α-cristobalite SiO₂(101) surface with 4.9 single silanol groups per nm², band of the O-H stretch of weakly hydrogen-bonded OH bonded to Ru and Si (one mode per cell) at the reacting site after the step O-Ru(EtCp)* + N2H4 → O-Ru(NHNH2)* + EtCpH (earlier: Ru(EtCp)(dmpd) binds at O-H and loses dmpd as Hdmpd; dmpd = 2,4-dimethylpentadienyl), 1.6 nm² surface cell; r2SCAN+rVV10 (remark: such values missed their lab check in r2SCAN+rVV10; the product may have lower forms); harmonic wavenumber: 3584 cm-1; harmonic wavenumber with D in place of H: 2612 cm-1
GaF3(01-12) with one added GaF3 unit, reaction GaI* + F* + HI(g) → GaI2* + HF(g) at the added Ga atom (originally bonded to 6 F), 2.01 nm² cell; r2SCAN+rVV10 (remark: not checked against measurements); reaction energy of the ligand's uptake: -0.33 eV
polar orthorhombic (Pca21) ZrO₂ with Si on 3.12% of the cation sites and Ti on 3.12% of the cation sites, stress-free, single Zr₃₀SiTiO₆₄ special quasirandom structure, lowest-barrier path found without constraints for polarization reversal in 32 formula units; r2SCAN+rVV10 (remark: the polar phase is strongly distorted); volume per cation site (at the transition state): 33.88 Å³; computed band gap (at the transition state): 3.70 eV
tetragonal rutile tin(IV) oxide, defect pair of Ga on the Sn site and Ta on the Sn site (GaSn–TaSn), charge +1, spin 1/2, about Cs symmetry, nucleus: Sn with 6 O at 2.00 to 2.19 Å, 2.19 Å from the atom with the most spin; HSE06 (remark: the isotropic part lacks core polarization); principal ¹¹⁹Sn hyperfine value (smallest in size): 100 MHz; principal ¹¹⁹Sn hyperfine value (middle in size): 103 MHz; principal ¹¹⁹Sn hyperfine value (largest in size): 116 MHz
Zr-doped wurtzite ZnO with Zr on 2.08% of cation sites and charge-compensating vacancies on 2.08% of cation sites, fully relaxed, single Zn₄₆ZrO₄₈ SQS; HSE06 (remark: not checked against measurements); static permittivity perpendicular to c (at fixed strain): 8.29; static permittivity along c (at fixed strain): 11.70
(0001) surface of β-Si₃N₄ covered with NH₂ (6.0 nm⁻²) and NH (6.0 nm⁻²), reaction N-H* + SiH3(NsBu2) → N-SiH3* + HNsBu2 (first ligand exchange; NsBu2 = di-sec-butylamido), cell area 1.50 nm²; transition-state theory on r2SCAN+rVV10 (remark: this method missed its lab check on barriers); log10 of the rate constant of crossing the barrier in s⁻¹ (from the adsorbed state, 100 °C): -5.2; log10 of the rate constant of crossing the barrier in s⁻¹ (from the adsorbed state, 200 °C): -1.5; log10 of the rate constant of crossing the barrier in s⁻¹ (from the adsorbed state, 300 °C): 0.9; log10 of the rate constant of crossing the barrier in s⁻¹ (from the adsorbed state, 400 °C): 2.6
monoclinic HfO2 in P21/c, Sn on Hf's site next to Ti on Hf's site, charge +1, spin 1/2, about C1 symmetry, nucleus: O with 1 Ti at 1.89 Å and 2 Hf at 2.16 to 2.21 Å, 2.58 Å from the atom with the most spin; r2SCAN on HSE06 geometries (remark: in a test radical the isotropic part was over 25% off the all-electron value); isotropic ¹⁷O hyperfine coupling a: -21.1 MHz; axial ¹⁷O hyperfine coupling b (A∥ = a + 2b): -18.5 MHz
CF₃CHO* → CF₃CO* + H* on Ir(111) precovered with 3.9 N/nm², supercell area of 1.03 nm²; rev-vdW-DF2 (remark: not checked against measurements); reaction energy (each species adsorbed separately): -0.49 eV